Computed values

uncovered Ir(111) surface, reaction CCTBA → CO* + C11H10Co2O5* (dissociative adsorption), 1.02 nm² simulation cell / r2SCAN+rVV10 (remark: the saddle may be that of another motion) / transition-state interatomic distance of the Co–C bond broken in the reaction: 1.80 Å / lower bound on the TS imaginary frequency: 89 cm^-1
uncovered Pt(111) surface, reaction Co(C5H5)(CO)* → Co(C5H5)* + CO* (further dissociation; following CoCp(CO)2 → Co(C5H5)(CO)* + CO*; the grafted Co is bonded to three Pt of the surface), 1.07 nm² simulation cell / r2SCAN+rVV10 (remark: its electronic state is in doubt) / transition-state interatomic distance of the Co–C bond broken in the reaction: 2.57 Å / lower bound on the TS imaginary frequency: 129 cm^-1